We ran r²SCAN+rVV10 on BaGa2GeSe6 (space group P1) and found that its mean onsite force constant of the barium atoms is 26 N/m, its mean onsite force constant of the gallium atoms is 165 N/m, its mean onsite force constant of the germanium atoms is 226 N/m and its mean onsite force constant of the selenium atoms is 123 N/m. When monoclinic ordered Sc0.125Ga0.875N (space group Cm, No. 8) is calculated with r²SCAN, the most intense Raman peak is 711 cm-1, the percentage share of the strongest Raman line in the spectrum's area is 11, the Raman scattering efficiency of the most intense mode is 28 ×10⁻⁹ per cm per sr, the Raman scattering efficiency dS/dΩ summed over all modes is 270 ×10⁻⁹ per cm per sr and the average electronic permittivity ε_el is 5.61. We ran r²SCAN+U on orthorhombic NiPtO4 (space group Cmmm, No. 65) (T = 300 K) and found that its κ_L,a is 23 W/(m K), its LTC along the b-axis is 14 W/(m K) and its phonon thermal conductivity parallel to c is 73 W/(m K). When hexagonal AgAuIn2O4 (space group P-6m2, No. 187) is calculated with r²SCAN, the nearest-neighbour Au–O distance is 2.05 Å, the nearest-neighbour Ag–O distance is 2.08 Å and the nearest-neighbour In–O distance is 2.18 Å. We ran r²SCAN on Zr3Ni4Bi2Sb2 (space group I-42m) and found that its rms atomic displacement of zirconium per Cartesian direction at 0 K is 0.034 Å, its rms atomic displacement of nickel per Cartesian direction at 0 K is 0.041 Å, its rms atomic displacement of bismuth per Cartesian direction at 0 K is 0.031 Å and its rms atomic displacement of antimony per Cartesian direction at 0 K is 0.033 Å. We ran r²SCAN + SOC on holes in the valence band of rhombohedral ZnInGaO4 (indium gallium zinc oxide) (space group R3m, No. 160) and found that its (S²σ/τ)_max at room temperature is 11 ×10¹⁰ W/(m K² s), its (S²σ/τ)_max at T = 600 K is 23 ×10¹⁰ W/(m K² s) and its (S²σ/τ)_max at T = 900 K is 34 ×10¹⁰ W/(m K² s). When the In 3d5/2 level in hexagonal MnInO3 (indium manganite) (space group P63/mmc, No. 194) is calculated with HSE, the E_B measured from E_VBM is 440.81 eV. When rhombohedral SiP2Se6 (space group R3, No. 146) is calculated with r²SCAN+rVV10 and r²SCAN, the band center of the strongest IR absorption is 260 cm-1, the integrated molar absorption coefficient of the strongest IR band is 1682 km/mol, the ΣI_IR is 2537 km/mol and the max. polar LO freq. is 496 cm-1.